Calculated properties

Rh (Fm-3m, No. 225), substitutional-interstitial Cu-N pair (Cu on the Rh site), cell with 108 lattice sites, defect–defect distance 2.03 Å, 4 bridging host atoms, N 5-fold coordinated to Rh by DFT-r2SCAN → change in relaxation volume upon pair formation -0.4 Å3, maximum host-atom displacement 0.09 Å, Bader charge on Cu 0.36 e, shortest Cu-Rh interatomic distance 2.63 Å, Cu off-site displacement 0.10 Å, Bader charge on N -0.91 e
protolytic elimination of HBr from W(OH)Br4 + H2O to form W(OH)2Br3 in the gas phase by PW6B95-D3(BJ)//ωB97X-D3(BJ) (remark: the same calculation in ωB97M-V missed its lab check on activation energies; strong spin-orbit coupling is left out) → activation enthalpy at 298 K relative to the separated reactants on the doublet surface 7.8 kJ mol⁻¹
a shorted capacitor of polar (Pca21) Hf0.5Zr0.5O2 (111) between Ir(111) electrodes, 6 cation planes thick, ordered alloy, fcc Ir strained to fit the film, abrupt single-domain model, polarization counted from cubic fluorite, with 1/2 N added for each outermost cation at its top interface, polarized away from the top interface by PBEsol on r2SCAN+rVV10 geometries (remark: the same calculation in HSE06 missed its lab check) → φBn at the interface where P points from the electrode into the film 2.47 eV, electron Schottky barrier height with polarization pointing toward the interface 2.01 eV, Schottky barrier for holes ΦBp (P away from the contact) 1.54 eV, hole Schottky barrier height with polarization pointing toward the interface 2.00 eV
a 4-atom Mg cluster on Ag(111), unreacted with the surface by r2SCAN+rVV10 (remark: this method missed its lab check) → ΔE(upright or heaped − flat-lying) 0.81 eV
loss of one H atom from adsorbed CH3CH(CH3)OH to the Ru(0001) surface, leaving CH3C(CH3)OH* and H*, at an oxygen precoverage of 9.8 atoms per nm², slab area 1.02 × 10⁻¹⁴ cm² per cell by RPBE//rev-vdW-DF2 (remark: the barrier may be too high, as the path starts above the reactants' lowest state; the barrier may be too low, as DFT didn't follow the whole path) → reaction barrier measured from the adsorbed reactant 1.85 eV, transition-state energy relative to the gas-phase reactant 1.61 eV
gas-phase dissociative ionization e⁻ + WO2(OtBu)2 → WO(OtBu)2 + O⁺ + 2 e⁻ by ωB97M-V//ωB97X-D3(BJ) (remark: not checked against measurements) → thermochemical onset at 0 K 20.58 eV
monoclinic HfO2 (P2_1/c, No. 14), S_O–Ti_Hf pair, charge -2, spin 1, on the O site with 3 Hf at a mean 2.08 Å, about C1 symmetry, nucleus: O with 3 Hf at 2.10 to 2.19 Å and 1 Ti at 2.28 Å, 2.28 Å from the atom with the most spin by PBEsol on HSE06 geometries → isotropic hyperfine parameter a for ¹⁷O 2.11 MHz, anisotropic ¹⁷O hyperfine coupling constant b (A∥ = a + 2b) -0.73 MHz, spin density integrated over the atom's Voronoi cell 0.030 electrons
aqueous cleavage of the Si-C bond of SiF3-C2H5 (a cluster model of a low-k film, as made or after a plasma) by OH⁻, 3 additional explicit water molecules, 1 M etchant, associative mechanism by ωB97M-V/C-PCM//B3LYP-D4 (remark: this method missed its lab check; the change with temperature is unreliable) → log10 of the pseudo-first-order Eyring rate constant per bond in s⁻¹ at 80 °C and 1 mol/L etchant -8.0
ZrHfO4 (Pc, No. 7), Ti_Hf, net magnetization 0 μB (q = 0), 1 μB (q = -1) by HISS (remark: such barriers missed their lab check, and real ones can be far lower) → electron capture barrier Eb (classical, CCD, initial charge state q = 0) 0.37 eV, Marcus-theory energy barrier to electron capture, initial charge 0 0.39 eV
bare Mo(110), band of the symmetric Mo-Si stretch of SiH bonded to four Mo (one mode per cell) at the reacting site after the step SiH2* → SiH* + H* (earlier: SiH4 dissociates at its bond to H, then the fragment gives H to the face), 1.1 nm² cell by r2SCAN+rVV10 (remark: not checked against measurements; the product may have lower forms) → IR band intensity per simulation cell (electric field along the surface normal) 0.7 km/mol
a free-standing (001) film of 2 cation layers cut from α-PbO2-type (Pbcn) SnO2, indexed on a 4.7 × 5.7 × 5.2 Å cell, bare by HSE06 on r2SCAN+rVV10 geometries (remark: not checked against measurements; the film left that phase as it relaxed, and what it became depends on the search; the k-mesh can miss a band edge) → average ionization potential of the two surfaces 8.46 eV, depth of the conduction band minimum below the vacuum level, averaged over both faces 5.97 eV, calculated band-gap energy (counting any surface states) 2.50 eV
monoclinic ZrO2 (P21/c), Se on O's site, on the O site with 3 Zr neighbours at a mean 2.09 Å, net spin 1 μB at charge +1 and 0 μB at charge 0 by DD-r2SCAN (remark: it has rearranged away from the named sites; one charge is never the lowest (negative U); from an extrapolated curve; such barriers missed their lab check, and real ones can be far lower) → electron capture barrier Eb (classical, CCD, initial charge state q = +1) 1.04 eV